Ca2HfCrC2N2 (space group P63/mmc)
functional: r2SCAN
modulus of rigidity: 121 GPa
Young's modulus: 290 GPa